Crystal, Functional, Remark, Relative energy of the broken-symmetry doublet (quartet = 0) [kJ/mol]
gaseous RuF5, ωB97M-V//PBE0-D3(BJ), -, 58.3
gaseous TaCl2, PBE0-D3(BJ), a ground state's spin is unsure, 25.8
gaseous CoCl2(C2H4), r2SCAN-D4//PBE0-D3(BJ), -, 38.1
gaseous Ti(NMe2), ωB97M(2)//PBE0-D3(BJ), -, 19.6